## freestanding (011)-oriented Hf0.5Zr0.5O2 thin film 8 cation layers thick, cut from the ferroelectric orthorhombic Pca2_1 phase, [001] polar axis, alternating Hf/Zr cation planes, F⁻ adsorption on the positive face and F-for-O substitution on the negative face, 1 of each per 75 Å² (1×2) cell
r2SCAN+rVV10 results
remark: not checked against measurements; includes the effect of the field from its faces' net charge; the bare film is only metastable
energy of reaction of HF with the clean slab to give surface charges and H2O, per charge pair (negative if downhill): -4.558 eV

## substrate-free ZrO2 film 6 cation layers thick, cut parallel to the (001) plane of the tetragonal P42/nmc crystal, indexed with a = 3.6 Å, b = 3.6 Å, c = 5.2 Å, O adatoms in a peroxo configuration, 2 per 26 Å² cell on each face
HSE06 on r2SCAN+rVV10 geometries results
remark: not checked against measurements; the bare film is only metastable
reaction energy per O added to the bare film as a peroxide from O2 (negative if favourable): 0.570 eV
ionisation potential shift relative to the clean slab (measured from the bulk valence band maximum, averaged over the two faces): 0.27 eV

## freestanding (100)-oriented HfO2 thin film 6 cation layers thick, cut from the ferroelectric orthorhombic Pca2_1 phase, polar axis along c, 2 HCl adsorbed on each surface per 25 Å² cell
PBEsol on r2SCAN+rVV10 geometries results
remark: not checked against measurements; the bare film is only metastable
energy of adsorption on the initially bare film, per HCl (negative when energetically favoured): -1.314 eV